Calculated properties

Q: What does HSE06 hybrid DFT give for an O vacancy with added 2 H near the interface of SiO2 on the polar faces of 4H-SiC (d = 0.7 Å into a-SiO₂ from interface 2, 4H-SiC(000-1) C face / a-SiO₂) (remark: one site in one model; shallow levels aren't counted)?
A: The thermodynamically stable charge state over the entire 4H-SiC band gap is 0.00 e.